DFT results

According to r2SCAN+rVV10, a film of NaI(100) (Fm-3m) on Ca4Sb2O(001) (I4/mmm) has a work of interfacial separation of 0.668 J/m^2, a closest atomic contact across the interface of 3.14 Å and an interface dipole (ID) of -0.113 eV.